{"formula": "Ba₃Cd₂Sb₄", "sg": "C2/m, No. 12", "xc": "GGA-PBE", "ΔE_f [eV atom⁻¹]": -0.77}
{"formula": "Ba₃Rb", "sg": "P6₃/mmc, No. 194", "xc": "GGA-PBEsol", "ρ [g/cm3]": 3.218, "nearest-neighbor distance averaged over all atoms [Å]": 4.379, "lattice parameter a [Å]": 8.952, "lattice parameter c [Å]": 7.396, "average distance d_avg from Rb to the 12 nearest atoms [Å]": 4.516}